HSE06 on r2SCAN geometries run on low-density amorphous structure of InGaZnO4 at 5.24 grams per cubic centimetre, O atom (bonded to 1 In, 1 Ga and 1 Zn; 3.87 Å from the defect) at interstitial H (charge -1; as H on metal; nearest metals In at 1.8 Å, In at 2.9 Å, Zn at 3.3 Å, In at 3.4 Å and Zn at 3.5 Å) (remark: such values missed their lab check; a learned potential made the glass; usually not the lowest form at this charge) finished: ¹⁷O quadrupole coupling C_Q (eQV_zz/h) = 3.71 MHz